Formula & Space group & System & Method & Result \\
\hline
TaNbCo8Cu2 & P-4m2 & superlattice period 1 + 1 & r²SCAN & magnetic moment per atom 0.91 μ_B/atom \\
A15 V3Ni & - & - & MS-B86bl & electronic DOS in a window of about ±0.4 eV centered on the Fermi energy 1.296 states/eV per atom \\